Q: What does RPBE give for the H–vacancy complex in Co (space group Fm-3m) (ferromagnetic, H with 5 Co neighbors)?
A: The minimum H-Co distance is 1.80 Å and the H offset from the closest perfect-lattice Co position (a vacancy) is 1.54 Å.

Q: What does DFT (r2SCAN) give for interstitial H at the Σ9 (221)[1-10] symmetric tilt grain boundary in fluorite CoSi2 (solute concentration per unit boundary area: 0.79 nm⁻²)?
A: The minimum H-Co distance is 1.58 Å, the Bader-analysis charge state of the hydrogen solute (negative = electrons gained) is -0.21 e and the normal expansion relative to the clean grain boundary is 0.00 Å.